Simulation summary

Task: estimate the AM05 result for intermetallic Ru₂Al₃ in #139 ((110)-plane biaxial strain: -4.5%, cell clamped out of plane).
Answer: density of states within about 0.2 eV of the Fermi energy 0.244 states/eV per atom, strain energy 92.19 meV atom⁻¹ and mean biaxial stress (tension positive) -27.48 GPa

Task: estimate the HSE03 result for the barium copper arsenide BaCu₂As₂ in #129 (applied [001]–[100] shear of +3.6%).
Answer: density of states within about 0.2 eV of the Fermi energy 0.330 states/eV per atom, strain energy 4.685 meV atom⁻¹ and shear stress component 2.067 GPa

Q: What does LDA give for intermetallic CaLa₂Cu in #123?
A: The density of states within about 0.2 eV of the Fermi energy is 1.277 states/eV per atom.

Q: What does MS2 give for Ge₃S₅Se in #146 (constrained to the Pt₃SeS₅ lattice)?
A: The density of states within about 0.2 eV of the Fermi energy is 0.071 states/eV per atom.

Q: What does r2SCAN give for intermetallic Y₂PdRh in #123?
A: The density of states within about 0.2 eV of the Fermi energy is 0.599 states/eV per atom, the mean magnitude of the group velocity on the Fermi surface is 5.445 10⁵ m/s, the polarization-averaged intraband plasma energy is 5.552 eV, the ω_p ∥ c is 5.921 eV, the ρ_0λ averaged over transport directions is 10.94 10⁻¹⁶ Ω m² and the bulk resistivity × MFP, basal plane is 11.14 10⁻¹⁶ Ω m².

Task: estimate the LDA+SOC result for LaRuRh2B in P4/mmm (on the lattice of ScRuRh2B).
Answer: density of states within about 0.2 eV of the Fermi energy 0.653 states/eV per atom

Task: estimate the r²SCAN-L result for Ba2GaAl in R3m.
Answer: density of states within about 0.2 eV of the Fermi energy 0.603 states/eV per atom

Task: estimate the r2SCAN result for the barium calcium lanthanum antimonide Ba₂CaLaSb₂ in #115 (constrained to the Ba₂CaScSb₂ lattice) (remark: doubtful: the average over energy may be far from the value at the Fermi level itself, and can even change the other way).
Answer: density of states within about 0.2 eV of the Fermi energy 1.359 states/eV per atom

Q: What does PBEsol give for CsCl-type MnNi (+1.5% [001] uniaxial strain)?
A: The density of states within about 0.2 eV of the Fermi energy is 0.776 states/eV per atom, the mean magnitude of the group velocity on the Fermi surface is 3.270 10⁵ m/s, the spin polarisation near the Fermi level is -63.37 %, the largest on-site spin moment is 3.425 μ_B, the strain energy is -0.120 meV atom⁻¹ and the uniaxial stress (+ tensile, − compressive) is 0.251 GPa.

Q: What does PBEsol give for CSi₇ in #38 (-3% equibiaxial strain in (010))?
A: The density of states within about 0.2 eV of the Fermi energy is 0.155 states/eV per atom, the strain energy is 17.14 meV atom⁻¹ and the mean biaxial stress (tension positive) is -4.993 GPa.

Task: estimate the r²SCAN+rVV10 result for intermetallic MgNb₂Ni₃ in #123 (constrained to the MgNb₂Ir₃ lattice).
Answer: density of states within about 0.2 eV of the Fermi energy 1.066 states/eV per atom

Q: What does HSE06 give for ScNbSn in P4/nmm?
A: The density of states within about 0.2 eV of the Fermi energy is 0.777 states/eV per atom.

Q: What does HSE03 give for B2 RhAl in Pm-3m (-3% biaxial strain in the (110) plane, other dimensions held)?
A: The density of states within about 0.2 eV of the Fermi energy is 0.177 states/eV per atom, the mean magnitude of the group velocity on the Fermi surface is 7.645 10⁵ m/s, the strain energy is 41.43 meV atom⁻¹ and the mean biaxial stress (tension positive) is -18.36 GPa.

Task: estimate the MS2 result for intermetallic W₂Nb in #65 (constrained to the W₂Mo lattice).
Answer: density of states within about 0.2 eV of the Fermi energy 0.422 states/eV per atom

Task: estimate the LDA result for intermetallic Au₂AgZn in #6.
Answer: density of states within about 0.2 eV of the Fermi energy 0.289 states/eV per atom

Q: What does vdW-DF-cx give for 1T-NbSe₂?
A: The density of states within about 0.2 eV of the Fermi energy is 0.558 states/eV per atom and the mean magnitude of the group velocity on the Fermi surface is 5.035 10⁵ m/s.